Simulation summary

Task: estimate the PET-OMat-S (machine-learned potential) result for MnFe₄Ni₃ in C2.
Answer: lowest optical phonon at the zone centre (negative if imaginary) 135.2 cm⁻¹

Task: estimate the MACE-MPA-0 (machine-learned potential) result for Cu₃Ga in Fm3̄m.
Answer: volume 12.7 Å³/atom

Task: estimate the PET-OMAD-S (machine-learned potential) result for ordered Mg₀.₅Zn₀.₅MoO₄ in P2 (strained +0.75% in shear between [010] and [001]).
Answer: energy relative to the unstrained cell 0.100 meV/atom and shear stress 0.389 GPa

Task: estimate the OFR2 result for NbMoC₂ in P6̄ (remark: doubtful: it includes the strain energy of another functional's geometry).
Answer: energy relative to the P-62m order 0.839 meV/atom